Simulation summary

gallium nitride GaN, boron-for-gallium substitution neighboring interstitial gallium, charge 0, spin 1/2, about Cs symmetry, nucleus: N with 1 B at 1.32 Å and 2 Ga at 1.88 Å, with the most spin by DD-PBE0 on HSE06 geometries (remark: the sign means little, as η is near 1) → ¹⁴N nuclear quadrupole coupling constant -3.06 MHz
aluminum nitride AlN, calcium-for-aluminum substitution neighboring a germanium-for-aluminum substitution, charge -1, spin 1/2, about C1 symmetry, nucleus: N with 3 Al at 1.87 to 1.89 Å and 1 Ge at 2.01 Å, 2.01 Å from the atom with the most spin by r²SCAN on HSE06 geometries (remark: this charge is never the stable one) → ¹⁴N nuclear quadrupole coupling constant 1.49 MHz, Voronoi spin population of the atom 0.124 electrons
beta-Si₃N₄, iridium interstitial, charge 0, spin 1/2, about C1 symmetry, nucleus: N with 3 Si at 1.74 to 1.79 Å and 1 Ir at 2.43 Å, 2.43 Å from the atom with the most spin by r²SCAN on HSE06 geometries → ¹⁴N nuclear quadrupole coupling constant -1.32 MHz, Voronoi spin population of the atom 0.134 electrons
Si₂N₂O (#36), manganese-for-silicon substitution, charge -2, spin 5/2, about C1 symmetry, nucleus: N with 2 Si at 1.64 Å and 1 Mn at 2.02 Å, 2.02 Å from the atom with the most spin by r²SCAN on HSE06 geometries → ¹⁴N nuclear quadrupole coupling constant 1.19 MHz, Voronoi spin population of the atom 0.082 electrons
monoclinic HfO₂ (#14), nitrogen-for-oxygen substitution neighboring a zirconium-for-hafnium substitution, charge 0, spin 1/2, on the O site with 3 Hf at a mean 2.08 Å, about C1 symmetry, nucleus: N with 2 Hf at 2.10 to 2.11 Å and 1 Zr at 2.19 Å, part of the defect and with the most spin by r²SCAN on HSE06 geometries (remark: this charge is never the stable one) → ¹⁴N nuclear quadrupole coupling constant 6.50 MHz, Voronoi spin population of the atom 0.825 electrons
BN (#216), hydrogen interstitial neighboring a hydrogen interstitial, charge +1, spin 1/2, about C3v symmetry, nucleus: N with 4 B at 1.51 to 1.57 Å, 3.07 Å from the atom with the most spin, mean of 3 alike by PBEsol on HSE06 geometries (remark: this charge is never the stable one; the sign means little, as η is near 1) → ¹⁴N nuclear quadrupole coupling constant 0.10 MHz